Calculated properties

[rev-vdW-DF2] the reaction SiFI3* → SiFI2* + I* on Co/Si-terminated CoSi2(110): breaking Si-I bond distance at the TS = 2.76 Å, imaginary frequency of the transition state (magnitude, rigid slab) = 87 cm⁻¹, Q_ads^TS (Bader, net) = -0.20 e, ZPVE correction to the forward barrier height = -0.03 eV